Crystal & System & Functional & Remark & Result \\
\hline
CCO_ads on ruthenium (101̄1) & - & r2SCAN+rVV10//rev-vdW-DF2 & the same calculation in rev-vdW-DF2 missed its lab check & E_f [CH₄(g)/H₂O(g)/H₂(g) reference] 2.36 eV \\
near-interfacial V_O defect with one Cl atom added, a-HfO₂ on a-In₂O₃ & z = 2.4 Å into amorphous In₂O₃, with z = 0 at interface 1 & HISS & one site in one model; a lower structure may be missing; includes a wider rearrangement of the stack; not checked against measurements & detachment energy of chlorine as a free atom, with the charge state staying at +2 -0.14 eV; dissociation energy for release of a free Cl atom, EF = E_VBM of a-In₂O₃ 1.88 eV; Cl binding energy with EF at midgap of a-In₂O₃ (free-atom reference, positive = bound) 0.40 eV \\